Task: estimate the PET-MAD-S 1.6 (machine-learned potential) result for the (10-10) surface of Bi2GaZr3Hf3 [#189] (6.6 Å slab).
Answer: surface energy 1.4 J/m²

Q: What does GGA-PBEsol give for Mo5Nb [#12]?
A: The volume is 16 Å³ per atom.